Calculated properties

DFT (r2SCAN) run on Ca2Ir4AlGe3 (P-4m2) finished: Vzz(Ca) = 0.80 ×10²¹ V/m², EFG asymmetry parameter η at the Ca site = 0.41, Ca quadrupolar coupling magnitude = 0.794 MHz, highest nuclear quadrupole resonance frequency of calcium = 0.167 MHz, Vzz(Al) = -0.85 ×10²¹ V/m², EFG asymmetry parameter η at the Al site = 0.00
DFT (r2SCAN) run on Sc2O2Se (P6_3/mmc) finished: Vzz(Sc) = -0.096 ×10²¹ V/m², EFG asymmetry parameter η at the Sc site = 0.00, Sc quadrupolar coupling magnitude = 0.510 MHz, highest nuclear quadrupole resonance frequency of scandium = 0.109 MHz, Vzz(O) = -2.05 ×10²¹ V/m², EFG asymmetry parameter η at the O site = 0.00